DFT results

gaseous pyrazine⁺ (doublet, cation of: pyrazine) was studied in ωB97X-D3(BJ), where its net charge on each CH group from Hirshfeld population analysis equals 0.26 e, its Hirshfeld net atomic charge on each nitrogen equals -0.02 e, its spin population of each CH moiety from Hirshfeld analysis equals 0.12 and its unpaired spin population on each nitrogen from Hirshfeld analysis equals 0.26.

Within PBEsol ΔSCF on r2SCAN+rVV10 geometries, a surface N atom (bonded to 5 Ti, and to Si of the adsorbate; level with the adsorbate-free surface's top heavy atom) beside intact adsorbed trisilylamine on clean (100) surface of TiN (adsorbate coverage of 0.86 per nm²) (remark: its lab check passed, but had no case like this; at best metastable, as a reacted form is lower) is found to have a BE(N 1s) relative to the Fermi edge with single-line experimental calibration of 397.65 eV and a N 1s core-level shift with respect to the substrate line of 0.21 eV.

Within harmonic transition-state theory on optB88-vdW//rev-vdW-DF2, scission of CH$_3$CHC* into CH$_2$CHC* and H* on the (100) face of the δ phase of Ni$_2$Si terminated by Ni (axes b < a < c) (remark: the same calculation in rev-vdW-DF2 missed its lab check on barriers) is found to have a log10 of the forward rate constant in s⁻¹ at 200 °C of 2.6, a log10 of the forward rate constant in s⁻¹ at 300 °C of 4.3, a log10 of the forward rate constant in s⁻¹ at 400 °C of 5.5 and a log10 of the reverse rate constant in s⁻¹ at 300 °C, per site at unit coverages of 6.8.

Within RPBE on r2SCAN geometries, Cu_Ru at the unstable stacking fault along the 1/3[1-100] slip path on (0001) in hexagonal ruthenium (P6$_3$/mmc, hexagonal) (remark: not checked against measurements; the reference site may not be converged) is found to have a ΔE$_{seg}$ (site adjacent to the fault plane, nearest position, negative = segregation favored) of -0.485 eV.